Computed values

r2SCAN predicts that GdYO2S (P3m1, no. 156) has a formation energy of -3.47 eV/atom.

r2SCAN predicts that γ-CuMoO4 (P-1) has a formation energy of -1.63 eV/atom.

r2SCAN+rVV10 predicts that RuHCl5 (C2/c, no. 15) has a formation energy of -0.71 eV/atom.

r2SCAN gives LaNi2Al2 (Fddd, no. 70) a formation energy of -0.52 eV/atom.

r2SCAN gives K3BiPu2O9 (Cm, no. 8) a formation energy of -2.31 eV/atom.

r2SCAN gives CrIr3 (P63/mmc, no. 194) a formation energy of -0.21 eV/atom.

r2SCAN gives Pd8Sn2Ge (Immm) a formation energy of -0.46 eV/atom.

r2SCAN+rVV10 predicts that C8H24Cl4N2Pb (Cmc21, no. 36) has a formation energy of -0.42 eV/atom.

r2SCAN predicts that Na2MnNpS4 (P2/m, no. 10) has a formation energy of -1.56 eV/atom.

r2SCAN predicts that MgZr3PdPt2Al2 (Amm2) has a formation energy of -0.93 eV/atom.

r2SCAN gives Fr4CaMg3F12 (R-3m, no. 166) a formation energy of -3.53 eV/atom.

r2SCAN gives Y3Pd2Ga4 (C2/m) a formation energy of -0.80 eV/atom.